First-principles data

- wurtzite GaAs: HSE06 + spin-orbit coupling intrinsic electron or hole concentration at 600 K 5.3e+13 per cm³, intrinsic electron or hole concentration at 900 K 8.1e+15 per cm³
- monoclinic Zn2Cd2Te3Se (space group C2): HSE06 + spin-orbit coupling intrinsic electron or hole concentration at 900 K 1.1e+15 per cm³